Calculations on PbInBr3 in P21/m with r2SCAN+rVV10 yield an energy separation between the two highest valence bands of 0.03 eV.

Calculations on Cu2CdGeTe3S in Cm, No. 8 with r2SCAN+rVV10 yield an energy separation between the two highest valence bands of 0.07 eV.

With r2SCAN+rVV10, we obtain for C8H14O6 in P21, No. 4 an energy separation between the two highest valence bands of 0.00 eV.

With r2SCAN, we obtain for PbZr3O4F6 in Fm-3m an energy separation between the two highest valence bands of 1.72 eV.